With r2SCAN meta-GGA, we obtain for the recoil ejection of Cu from the surface of initially bare Cu(111), then modified (added F: 6.1 per nm²) (kick along the outward normal to the Cu atom, which has 9 Cu-Cu and 1 Cu-F bonds to the surface and lies 1.44 Å below the highest atom, 0.66 nm² cell at 0 K) a mean Cu-Cu anchoring bond length, pre-kick of 2.52 Å, a d(Cu–F) for the bond to the surface before the kick of 2.07 Å, a Bader charge on the kicked Cu atom before the kick of 0.20 e, an average Bader charge on the bonded Cu neighbours prior to recoil of 0.14 e and an average Bader charge on the bonded F neighbours prior to recoil of -0.69 e.